DFT results

Task: estimate the PBEsol result for tetragonal Ga₂CdTe₄ (P-42m) (constrained to the MgGa₂Te₄ lattice).
Answer: median energy of the optical transitions 3.493 eV

Q: What does PBEsol give for tetragonal InCuBa₂O₃S (P4/nmm) (applied [110]–[001] shear of +3%)?
A: The median energy of the optical transitions is 5.867 eV and the shear stress is 1.327 GPa.

Q: What does r²SCAN give for ScCsSe2O8 (P-3m1) (on the lattice of ScTlSe2O8)?
A: The median energy of the optical transitions is 10.61 eV.

Q: What does WC give for MgTe (P42/mnm)?
A: The median energy of the optical transitions is 4.944 eV.

Q: What does r²SCAN give for monoclinic BiZnMgSbN₄ (Pc) (+2% (001) biaxial strain)?
A: The median energy of the optical transitions is 4.755 eV, the energy relative to the unstrained cell is 2.671 meV/atom and the mean in-plane stress, positive in tension is 1.700 GPa.

Task: estimate the PBEsol result for monoclinic SnAlAuSe₄ (C2) (ordered, space group I-4).
Answer: median energy of the optical transitions 3.458 eV

Task: estimate the PBEsol result for delafossite AlAgO₂ (R-3m) (-1.5% [11-20] uniaxial strain).
Answer: median energy of the optical transitions 4.837 eV, energy relative to the unstrained cell 2.314 meV/atom and uniaxial stress, positive in tension -4.331 GPa

Q: What does SOGGA11 give for monoclinic ZnN₄H₈Cl₂ (C2/m) (remark: doubtful: it relaxed to a cell whose proportions differ from the given one's by over 8%)?
A: The median energy of the optical transitions is 10.55 eV.

Task: estimate the r²SCAN result for Bi2InO4F (C2/m) (-1.6% biaxial strain in the (001) plane).
Answer: median energy of the optical transitions 6.831 eV, energy relative to the unstrained cell 4.904 meV/atom and mean in-plane stress, positive in tension -3.249 GPa

Q: What does PBEsol give for Ba2BiSbO6 (R-3) (-1% biaxial strain in the (0001) plane)?
A: The median energy of the optical transitions is 6.780 eV, the energy relative to the unstrained cell is 2.313 meV/atom and the mean in-plane stress, positive in tension is -2.197 GPa.

Q: What does r²SCAN give for trigonal IrMgCsCl₆ (P312)?
A: The median energy of the optical transitions is 9.726 eV.

Q: What does PBEsol give for orthorhombic HgCdAg₄Br₈ (Amm2)?
A: The median energy of the optical transitions is 6.589 eV.

Q: What does MGGAC give for triclinic InSeO₃H (P-1)?
A: The median energy of the optical transitions is 8.345 eV.

Q: What does PBEsol give for tetragonal CuNa₂PS₄ (I-42m)?
A: The median energy of the optical transitions is 5.229 eV.

Task: estimate the rVV10 result for BaGe3Te4 (Pm).
Answer: median energy of the optical transitions 2.217 eV

Task: estimate the PBEsol result for Zn5CdGeO8 (Immm) (on the lattice of Zn5CdSnO8).
Answer: median energy of the optical transitions 7.119 eV